Calculated properties

pseudomorphic Mo/c-TaN(100) with a clean substrate surface / r2SCAN+rVV10 (remark: this method missed its lab check on wetting; depends on the slab's thickness, as the crystal is unstable; includes a change of the substrate itself; a soft, vacancy-free slab, unlike the real crystal) / energy per atom to add monolayer 2 from the unstrained bulk metal: -0.50 eV